Simulation summary

TaMoB2 (Amm2), (013) surface / r²SCAN / E_surf: 3.09 J m-2
(001)-oriented TaNb11Si11B surface (Amm2) / r²SCAN / E_surf: 1.79 J m-2
(10-11)-oriented LaAl3C3 surface (P63/mmc) / r2SCAN+rVV10 / E_surf: 1.70 J m-2
(021)-oriented Zr2W3Re surface (Pmma) / r²SCAN / E_surf: 3.23 J m-2
(100)-oriented Ca3Zn3Te2O12 garnet surface / r²SCAN (remark: may be polar) / E_surf: 1.53 J m-2
(310)-oriented AgTe3 surface (Im-3m) / r2SCAN+rVV10 (remark: perhaps lowered by a distortion) / E_surf: 0.39 J m-2
(10-11)-oriented MgHf2TiN4 surface (P3121) / r²SCAN / E_surf: 1.53 J m-2
(101)-oriented GdSc22CrTe12Se24 surface (Pm) / r2SCAN+rVV10 / E_surf: 0.58 J m-2